Computed values

the gas-phase dissociative ionization e⁻ + B(OEt)2 → B(OEt) + OEt⁺ (rearranged) + 2 e⁻ by r2SCAN-D4//ωB97X-D3(BJ) (remark: not checked against measurements) => thermochemical reaction threshold ΔE(0 K) 10.17 eV
In-substituted Si3Ge (P-4m2, 2.08% of Si atoms replaced, dopant density 7.5×10²⁰ cm⁻³), ordered alloy, periodic array of neutral dopants, site beside 2 Si and 2 Ge, at the undoped r2SCAN lattice, site symmetry mm2, no spin-orbit coupling by LAK on r2SCAN geometries (remark: not checked against measurements; another form is close in energy, and other methods may prefer it) => free-hole-to-acceptor ratio p/N_A 1
Cu (Fm-3m, no. 225), substitutional S by PBEsol + defect scattering theory => Δρ_0/c in the dilute limit 9.09 μΩ cm per at.%
amorphous In-Zn oxide (In:Zn = 1:1), In atom (neighbours O at 2.06, 2.09, 2.09, 2.15 and 2.20 Å; nearest metal Zn at 3.01 Å; 4.21 Å from the defect) at interstitial H (charge 0; as H on metal; nearest metals Zn at 1.7 Å, In at 2.2 Å, Zn at 2.3 Å, In at 2.6 Å and Zn at 2.9 Å) by r2SCAN meta-GGA (remark: a learned potential made the glass; the structure isn't a minimum in HSE06; this method's Ga and In couplings were 30 to 70% too small in two measured radicals; the isotropic part lacks core polarization; this form is never the stable one in HSE06) => isotropic hyperfine constant A_iso of ¹¹⁵In -38.4 MHz, principal ¹¹⁵In hyperfine coupling constant of least magnitude -33.8 MHz, principal hyperfine parameter A_ii of ¹¹⁵In (second largest in magnitude) -39.7 MHz, A_max(¹¹⁵In) (hyperfine principal value of largest magnitude) -41.7 MHz
gaseous Ni(CO)3(PH3), name: tricarbonyl(phosphine)nickel by ωB97M-V//ωB97X-D3(BJ) (remark: not checked against measurements; the double hybrid and the other functionals disagree) => vertical ionization energy 7.84 eV, AIE 7.22 eV
RuSi (Pm-3m), S trapped at a vacancy of Ru, S next to 6 Si and 2 Ru, including the vacancy's formation, S taken from H2S with release of H2, removed Ru referred to the pure element by RPBE on rescaled r2SCAN geometries (remark: not checked against measurements) => E_sol (no ZPE) 4.99 eV, zero-point-corrected dissolution energy (zero-point term from r²SCAN) 4.91 eV
acetylacetone (enol) adsorbed on α-cristobalite SiO2(101) with 4.9 F per nm², molecularly adsorbed at 0.61 per nm² by r2SCAN+rVV10 (remark: not checked against measurements) => ΔE_ads (negative means binding) -0.57 eV
Si(111), with one H on each top Si atom, ordered monolayer of the alkyne C12H5F17 (Si-H* + R-C≡CH → Si-CH=CHR*, R = 1H,1H,2H,2H-perfluorodecyl), 2.23 molecules per nm², 2 per cell by BEEF-vdW on rev-vdW-DF2 geometries (remark: this kind of calculation missed its lab check; such changes were mostly too negative) => work function change upon coating (vacuum level shift, no band bending) -0.22 eV
unsupported 5-cation-layer ZrO2 (110) slab cleaved from the monoclinic P21/c phase, adsorbate-free by one-shot HSE06 on r2SCAN+rVV10 orbitals and geometries (remark: not checked against measurements; the k-mesh can miss a band edge) => ionization energy of the surface with the higher vacuum level 6.41 eV, ionization energy of the surface with the lower vacuum level 6.38 eV, electron affinity of the surface with the higher vacuum level 1.48 eV, E_EA on the low-vacuum-level side of the slab 1.45 eV, computed energy gap (counting any surface states) 4.9 eV
interstitial H in amorphous Ga-Zn oxide (Ga:Zn = 5:1), charge +1, as a hydroxyl whose O is bonded to Ga at 1.95 Å, Ga at 1.99 Å, with the next O 2.08 Å from H by r2SCAN meta-GGA (remark: a learned potential made the glass; this method's wavenumbers just missed their lab check) => harmonic vibrational frequency of the O-H stretch 3530 cm⁻¹, R_O-H 0.977 angstrom, net atomic charge of H from Bader analysis 0.61 e
non-crystalline In-Zn oxide of metal composition In:Zn = 2:1, In atom (neighbours O at 2.08, 2.11, 2.19, 2.20, 2.34 and 2.35 Å; nearest metal In at 3.12 Å; 6.65 Å from the defect) at an O vacancy holding one H (charge 0; as H on metal; the missing O was bonded to 4 In; nearest metals In at 2.0 Å, In at 2.2 Å, In at 2.2 Å, In at 2.7 Å and Zn at 3.6 Å) by HSE06 on r2SCAN geometries (remark: not checked against measurements; a learned potential made the glass; it may ionize in a larger cell; this method's Ga and In couplings were 30 to 70% too small in two measured radicals; the isotropic part lacks core polarization; this form is never the stable one in HSE06) => isotropic hyperfine constant A_iso of ¹¹⁵In 91.0 MHz, principal ¹¹⁵In hyperfine coupling constant of least magnitude 89.0 MHz, principal hyperfine parameter A_ii of ¹¹⁵In (second largest in magnitude) 89.0 MHz, A_max(¹¹⁵In) (hyperfine principal value of largest magnitude) 96.0 MHz
aqueous [Si(C2H3O2)2(OH)2] complex, tetrahedral, singlet, ligand bound by 2 carboxyl O; ligand, in any protonation state: acetate by B3LYP-D4/C-PCM with no outer waters => bond distance d(O–H) for the H with the most positive atomic charge 0.970 angstrom, vibrational zero-point energy 343.7 kJ mol⁻¹, coordination number of the Si center 4